Formula  Symmetry  Functional  Density of states within about 0.4 eV of the Fermi energy [states/eV per atom]
TaZr2SiC4  P3m1  AM05  0.320